[r²SCAN] platinum dialuminide (space group Fm-3m), substrate-free layer, 3.15 nm thick, parallel to the (100) plane, 21 atomic layers, both faces Al-terminated: N(E_F) = 0.361 states/(eV atom)
[r2SCAN on PBEsol geometries] nickel monoaluminide (space group Pm-3m), Mo randomly substituted for Ni, 11.8 per 100 lattice sites, or 24% of the Ni sites: N(E_F) = 0.45 states/(eV atom)
[PBEsol] RuAl (space group Pm-3m), randomly placed Rh atoms on Ru sites, 6.1 per 100 lattice sites, or 12% of the Ru sites: N(E_F) = 0.75 states/(eV atom)
[LDA on PBEsol geometries] structurally amorphous Ru36Al24O40, melt-quenched (remark: its elements have begun to separate, so it may depend on the cell's size; a learned potential made the glass): DOS at the Fermi level = 0.43 states/(eV atom)
[PBEsol] iron disilicide (space group P4/mmm), antisite mixing between the sublattices, long-range order parameter 0.74, where 1 is ordered and 0 random, begun with parallel moments (remark: not fully relaxed): N(E_F) = 0.43 states/(eV atom), ΔE per atom with respect to the ideal crystal = 0.202 eV atom⁻¹
[r²SCAN] ditantalum nitride (space group P-3m1), substrate-free layer, 0.7 nm thick, parallel to the (01-11) plane, 9 atomic layers, both faces Ta-terminated and cut 0.18 Å above the next N layer: N(E_F) = 0.454 states/(eV atom)
[LDA on PBEsol geometries] Al3Y (space group P63/mmc), randomly placed Al vacancies, 6.2 per 100 lattice sites, or 8% of the Al sites: N(E_F) = 0.43 states/(eV atom)
[RPBE on rescaled r2SCAN geometries] ditungsten nitride (space group I41/amd), freestanding 0.8-nm-diameter nanowire oriented along the [100] direction, 18 atoms per repeat, as W12N6 (remark: partly reconstructed from the ideal cut): N(E_F) = 0.904 states/(eV atom)